Computed values

Q: What does HSE06 give for Pt3NiSi8 in Pm-3m, #221?
A: The atomic volume is 15.2 Å^3/atom.

Q: What does PET-OMat-S (machine-learned potential) give for Hf6ZnAg5 in Cmm2?
A: The atomic volume is 19.4 Å^3/atom.

Task: estimate the PBEsol result for NaK3Rb2O2Te in Pmm2, #25.
Answer: ΔEf -1.03 eV/atom

Q: What does optB88-vdW give for PbTiZrO2 in Cmcm, #63 (remark: doubtful)?
A: The atomic volume is 15.8 Å^3/atom.

Task: estimate the HSE06+BSE result for scandium orthoaluminate in P2_1/m, #11.
Answer: binding energy of the lowest Q = 0 exciton 1.337 eV, first bright exciton energy EX 5.700 eV and index of refraction at 589 nm (excitons included) 1.925

Task: estimate the r2SCAN result for Co4Si in I4/m, #87.
Answer: total magnetic moment per atom 1.28 Bohr magnetons per atom

Task: estimate the HSE06 result for InSc2Mg in P4/mmm, #123.
Answer: lowest Γ-point phonon frequency excluding acoustic modes (imaginary reported as negative) 139.0 1/cm

Q: What does r²SCAN+SOC give for Pt3Ge in I4/mcm, #140?
A: The ΔEf is -0.27 eV/atom.

Q: What does r2SCAN give for Z-phase CrTaN in P4/nmm, #129 (ε_biax = +1.5% in the (001) plane)?
A: The mean density of states in a window of roughly ±0.2 eV centred on EF is 0.368 states/eV per atom, the ΔE vs. the undeformed cell is 12.15 meV per atom and the mean in-plane stress σ∥ (positive = tensile) is 11.19 GPa.

Task: estimate the r²SCAN+rVV10 result for VCrB4 in Pmmm.
Answer: total magnetic moment per atom 0.27 Bohr magnetons per atom

Q: What does r2SCAN give for AlPt2Mo4Nb in P-4m2, #115 (lattice fixed to that of NbMo4Pt2Cu)?
A: The avg. NN distance rNN is 2.530 Å and the mean bond length between the Al site and its 14 nearest neighbours is 2.876 Å.

Task: estimate the r2SCAN result for GaB3Sb2As2 in Cm, #8 (-1% strain applied along the [010] axis).
Answer: ΔE vs. the undeformed cell 1.009 meV per atom and uniaxial stress σ (positive in tension) -1.722 GPa